Calculated properties

amorphous In-Zn mixed oxide with a molar In-to-Zn ratio of 1:2, O atom (bonded to 1 In and 3 Zn; 3.24 Å from the defect) at interstitial H (charge -1; as H on metal; nearest metals Zn at 1.8 Å, In at 2.0 Å, Zn at 2.8 Å, Zn at 3.0 Å and In at 3.0 Å) by r2SCAN (remark: not checked against measurements; a learned potential made the glass; usually not the lowest form at this charge; without the cell's charged background, about 0.2 eV higher per unit of positive charge; with the core hole its sign may differ) => ΔE_B(O 1s, initial state) with respect to the pristine-film O average -0.11 eV, O 1s BE shift (initial state only, same atom, defective minus pristine) -0.07 eV
amorphous In-Ga mixed oxide with a molar In-to-Ga ratio of 1:5, O atom (bonded to 1 In and 2 Ga; 2.82 Å from the defect) at interstitial H (charge -1; as H on metal; nearest metals Ga at 1.6 Å, Ga at 2.3 Å, Ga at 2.4 Å, Ga at 2.9 Å and In at 3.2 Å) by r2SCAN (remark: not checked against measurements; a learned potential made the glass; usually not the lowest form at this charge; without the cell's charged background, about 0.2 eV higher per unit of positive charge; with the core hole its sign may differ) => ΔE_B(O 1s, initial state) with respect to the pristine-film O average -0.51 eV, O 1s BE shift (initial state only, same atom, defective minus pristine) 0.02 eV
amorphous In-Ga-Zn oxide (In:Ga:Zn = 2:1:2), O atom (bonded to 2 In and 2 Zn; 2.92 Å from the defect) at an O vacancy (charge +2; the missing O was bonded to 2 In, 1 Ga and 1 Zn; nearest metals Zn at 2.0 Å, Ga at 2.5 Å, In at 2.6 Å, In at 2.7 Å and Ga at 2.8 Å) by r2SCAN (remark: not checked against measurements; a learned potential made the glass; without the cell's charged background, about 0.2 eV higher per unit of positive charge; with the core hole its sign may differ) => ΔE_B(O 1s, initial state) with respect to the pristine-film O average 0.18 eV, O 1s BE shift (initial state only, same atom, defective minus pristine) 0.23 eV
amorphous In2O3, O atom (bonded to 3 In; to 4 In without the defect; 2.71 Å from the defect) at interstitial H (charge -1; as a hydroxyl; nearest metals In at 2.6 Å, In at 2.7 Å, In at 2.7 Å, In at 2.8 Å and In at 2.9 Å) by r2SCAN (remark: not checked against measurements; a learned potential made the glass; it may ionize in a larger cell; metals trap two of the electrons, and in HSE06 such forms are almost never as stable as charge +1; includes a lasting rearrangement of the glass; without the cell's charged background, about 0.2 eV higher per unit of positive charge; with the core hole its sign may differ) => ΔE_B(O 1s, initial state) with respect to the pristine-film O average -0.25 eV, O 1s BE shift (initial state only, same atom, defective minus pristine) -0.44 eV